With HSE06, we obtain for LaRhPdGa2 (space group I-4m2) a DOS within ~0.4 eV of EF of 0.462 states/eV per atom. With r2SCAN, we obtain for a neutral Nb monovacancy (V_{Nb}) in Nb3Sb (space group Pm-3n) (32-site supercell) (remark: doubtful: the average over energy may be far from the value at the Fermi level itself, and can even change the other way) a DOS within ~0.4 eV of EF of 0.630 states/eV per atom. With r²SCAN+SOC, we obtain for Al3B4N6As (space group R3m) a DOS within ~0.4 eV of EF of 0.052 states/eV per atom. With mBEEF, we obtain for a Br-on-S substitution (Br_{S}) in Y5SnS4 (space group I4/m) (substituted fraction x = 1/12) a DOS within ~0.4 eV of EF of 0.392 states/eV per atom. With PBEsol, we obtain for Sc8Ge3BiTe4 (space group R-3m) a DOS within ~0.4 eV of EF of 0.278 states/eV per atom. With PBEsol, we obtain for neutral Mg on the Y site (Mg_{Y}) in Mg5Y (space group R32) (24-site supercell) a DOS within ~0.4 eV of EF of 0.600 states/eV per atom. With optB88-vdW, we obtain for a Zn-on-Pt substitution (Zn_{Pt}) (site 1 of 2) in La3IrPt2 (space group C2/m) (substituted fraction x = 1/12) a DOS within ~0.4 eV of EF of 0.649 states/eV per atom. With r2SCAN, we obtain for a neutral Ag-on-Rh antisite in Mg4Rh2Ag3 (space group P-3m1) (36-atom cell) a DOS within ~0.4 eV of EF of 0.299 states/eV per atom. Calculations on a neutral Xe interstitial (Xe_{i}) in W2N (space group P63/mmc) (24-site supercell) with HSE06 yield a DOS within ~0.4 eV of EF of 0.272 states/eV per atom. With PBEsol, we obtain for a neutral Bi monovacancy (V_{Bi}) (site 2 of 3) in LaBi3Fe4O12 (space group Pm) (40-site supercell) (remark: doubtful: the moment doesn't fit the electron count, so bands are partly filled on this k-mesh) a DOS within ~0.4 eV of EF of 0.513 states/eV per atom, a spin polarization around the Fermi energy of -52.91 %, a net spin magnetisation per cell of 25.59 μB and a maximum local spin moment of 2.832 μB. With PBEsol, we obtain for a Mg-on-Ti substitution (Mg_{Ti}) in NiAs-type TiS (substituted fraction x = 1/18) a DOS within ~0.4 eV of EF of 0.588 states/eV per atom. With HSE12s, we obtain for Rh2Pt (space group Pnma) a DOS within ~0.4 eV of EF of 1.076 states/eV per atom.